Compound, Symmetry, Method, Calculated bandgap [eV]
SO3, P21/c, HSE06, 7.49
SrN6, C2/c, r2SCAN+rVV10, 3.61
Li2VIO7, P-1, r2SCAN+U, 2.69
Fe2CoH, Immm, r2SCAN, 0.00